InNaFr$_{2}$As$_{2}$ (space group Ibam, orthorhombic) by r2SCAN+rVV10 => E$_{hull}$ 0.0 meV per atom, density 6.01 g cm⁻³, formation energy per atom including spin-orbit coupling -0.656 eV/atom